Computed values

We ran ωB97M-V//ωB97X-D3(BJ) on the gas-phase dissociative ionization e⁻ + AlH2(iPr) → AlH(iPr)⁺ + H + 2 e⁻ (remark: not checked against measurements) and found that its 0 K thermochemical threshold energy is 9.94 eV.